Computed values

Cs3Pu2ZrSe6 (C2/m)
functional: r2SCAN+rVV10
computed band-gap energy (incl. SOC): 0.00 eV

LiCaUF8 (I-4)
functional: r2SCAN+U
onset of opposite-spin states below the top of the valence band: 1.89 eV
energy of the other spin channel's band edge above the conduction band minimum: 0.67 eV

SrCa3Au2 (Pmc2_1)
functional: DFT (r2SCAN)
per-atom electron population of the occupied Au(5d) states: 9.9
E_F-referenced center of mass of the occupied Au 5d partial DOS: -4.76 eV

Ca6Ag3Ge5 (Cm)
functional: DFT (r2SCAN)
Ge–Ge nearest-neighbor distance: 2.55 Å
nearest-neighbour bond length d(Ag–Ge): 2.62 Å
nearest-neighbour bond length d(Ca–Ag): 3.09 Å
nearest-neighbour bond length d(Ca–Ge): 3.09 Å

LaGa(PO4)2 (P-3)
functional: DFT (r2SCAN)
m* of holes parallel to the (001) plane: 2.5 m_0
m_h* (∥ c): 2.3 m_0

GdYb2VO6 (C2/m)
functional: r2SCAN+U
computed full band gap of the gapped spin channel: 2.18 eV

CaRh2Ga2 (P4/mbm)
functional: DFT (r2SCAN)
plasma energy ħω_p: 4.78 eV
square root of the mean-square Fermi velocity: 6.60 ×10⁵ m/s
ρ_0 × λ: 15.0 ×10⁻¹⁶ Ω m²
minimum plasma frequency: 4.10 eV
maximum plasma energy ħω_p: 5.09 eV
resistivity × MFP along the best axis: 13.6 ×10⁻¹⁶ Ω m²

YMn2Si2C (P4/mmm)
functional: DFT (r2SCAN)
remark: metallic, and in good metals electrons carry most of the heat
ratio of bulk to shear moduli (K/G): 1.30
longitudinal sound velocity: 6.84 km/s
transverse sound velocity: 4.21 km/s
mean sound velocity v_m: 4.65 km/s
Debye temperature T_D: 577 K
theoretical minimum κ_L: 1.5 W/(m K)